DFT results

LAK gives Pb₂BiTaO₆ (lead bismuth tantalum oxide) in P4/mmm (remark: doubtful: it includes the strain energy of another functional's geometry) a formation energy from the elements of -1.78 eV per atom.
DFT-r2SCAN predicts that TiWCo4 in F-43m (remark: doubtful: it includes the strain energy of another functional's geometry) has a formation energy from the elements of -0.01 eV per atom.
DFT-r2SCAN predicts that RbCa2Nb3O10 in P4/mmm has a formation energy from the elements of -3.01 eV per atom.
SCAN gives SrPt2As2 in P4/nmm (remark: doubtful: it includes the strain energy of another functional's geometry) a formation energy from the elements of -0.92 eV per atom.
DFT-PBE gives InB₂Sb₃ in Imm2 a formation energy from the elements of 0.36 eV per atom.
PET-OMat-S (machine-learned potential) gives VPtNi₂Si₄ (vanadium platinum nickel silicide) in Pm a formation energy from the elements of -0.31 eV per atom.
In experiments on ZrO2 (P21/c), the formation enthalpy is -1100.6 kJ/mol (monoclinic, 298 K). DFT (LDA) gives monoclinic zirconium(IV) oxide in P2₁/c (remark: doubtful: it includes the strain energy of another functional's geometry) a formation energy from the elements of -3.81 eV per atom.
DFT-PBEsol predicts that ScAlN₂ (scandium aluminum nitride) in R3̄m has a formation energy from the elements of -1.66 eV per atom.
revTPSS gives Mo₁₀Ge₃Si₃ in Fmm2 (remark: doubtful: it includes the strain energy of another functional's geometry) a formation energy from the elements of -0.37 eV per atom.
MACE-MPA-0 (machine-learned potential) gives NbSi₃C₂Ge₂ in P3m1 (remark: doubtful: it includes the strain energy of another functional's geometry) a formation energy from the elements of 0.13 eV per atom.
MACE-MPA-0 (machine-learned potential) predicts that BaCaYAsO₆ in F4̄3m has a formation energy from the elements of -2.66 eV per atom.
DFT-PBEsol gives a nanosheet of MoSeTe a formation energy from the elements of -0.47 eV per atom.
MACE-MPA-0 (machine-learned potential) gives Ga₂NP in P3m1 a formation energy from the elements of -0.21 eV per atom.
DFT (LDA) gives Mg3ZnO4 in Cm a formation energy from the elements of -2.46 eV per atom.
DFT-r2SCAN gives YSc₄N₅ (yttrium scandium nitride) in I4/mmm a formation energy from the elements of -2.10 eV per atom.
DFT-PBEsol gives Mg₄AsF₅ in P31m (remark: doubtful: the cell's symmetry or starting geometry may have kept it from a lower structure) a formation energy from the elements of -2.45 eV per atom.